Calculated properties

DFT (r2SCAN) run on (101)-oriented tetragonal SnAlMg4 surface in P4/mmm, 3.9 Å thick layer finished: mean distance to the nearest neighbour = 2.800 Å, distance between the film's outermost nuclei = 1.418 Å, shortest distance between two atoms = 2.790 Å
SevenNet-0 (machine-learned potential) run on tetragonal Cu4YAs2 in P4_2/mnm finished: volume = 15.5 Å³/atom